1. otherwise H-covered Si(110), band of the Si-H stretch of SiH bonded to three Si (2 modes per cell) beside the reacting site before the step AsH3(g) → AsH2* + H* (at two bonded surface atoms (bare Ge and bare Ge)), 1.3 nm² cell: DFT-PBEsol (remark: not checked against measurements; rough, from few k-points) absolute IR intensity A per cell (E ∥ surface, both directions summed) 150 km/mol
2. α-cristobalite SiO2(101) with 4.9 single silanols per nm², band of the bend of OH bonded to Si (mixed with the Si-O stretch of OH bonded to Si; motion of the slab's own bonds; the higher in wavenumber of 2 such; 4 modes per cell) at the reacting site before the step O-SiMe3* + AlCl3 → O-AlCl2* + SiMe3Cl (earlier: SiMe3(NMe2) binds at O-H and loses NMe2 as HNMe2), 1.6 nm² cell: DFT-PBEsol (remark: not checked against measurements) integrated IR absorption intensity per cell, polarised along the surface normal 48 km/mol
3. β-Si3N4(0001) with OH and NH coverages of 6.0 and 6.0 nm⁻², band of the Si-O stretch of OH bonded to Si (2 modes per cell) at the reacting site before the step O-H* + SiMe3(NMe2) → O-SiMe3* + HNMe2, 1.5 nm² cell: r²SCAN+rVV10 (remark: not checked against measurements) integrated IR absorption intensity per cell, polarised along the surface normal 97 km/mol
4. hydroxyl-covered monoclinic HfO2(001) with 7.6 bridged OH groups per nm², band of the bend of OH bonded to two Hf (the lower in wavenumber of 2 such; 3 modes per cell) at the reacting site before the step O-H* + O-MoO2Cl* → (O)2MoO2* + HCl (earlier: MoO2Cl2 binds at O-H and loses Cl as HCl), 1.1 nm² cell: DFT-PBEsol (remark: not checked against measurements) integrated IR absorption intensity per cell, polarised along the surface normal 6.8 km/mol
5. Ru(0001) with no preadsorbed species, band of the symmetric Ru-Al stretch of Al bonded to three Ru (one mode per cell) at the reacting site after the step AlMe2* → AlMe* + Me* (earlier: AlMe3 monomer dissociates at its bond to Me), 1.0 nm² cell: rev-vdW-DF2 (remark: not checked against measurements; one Me had left the Al atom beforehand, which the equation doesn't show; the product may have lower forms) integrated IR absorption intensity per cell, polarised along the surface normal 0.1 km/mol